Computed values

* wurtzite aluminum nitride, O on the N site complexed with Sc on the Al site, charge 0, spin 1/2, about C1 symmetry, nucleus: O with 3 Al at 1.84 to 1.96 Å and 1 Sc at 2.14 Å, part of the defect, 2.14 Å from the atom with the most spin: HSE06 net p spin on the atom (in its PAW sphere) 0.028 electrons